Calculated properties

NaLi2NbSi4O12 (P21), (001) surface; r2SCAN meta-GGA; adsorption energy of H2O by the try's functional -0.49 eV
CsNi27Ge9Te18 (P-6m2), (0001) surface; r2SCAN+rVV10; adsorption energy of H2O by the try's functional -0.60 eV